Simulation summary

Formula; System; Functional; Remark; ΔVL on adsorption with respect to the adsorbate-free substrate [eV]
hydroxylated m-HfO₂(1̄11) slab with 2.3 singly coordinated and 2.3 bridge-bonded OH groups per nm² of surface; reacted WCl6 (split into Cl5W (on Hf and O) and Cl (on Hf)), adsorbed at an areal density of 0.76/nm²; r2SCAN on r2SCAN+rVV10 geometries; other products may be lower; 0.62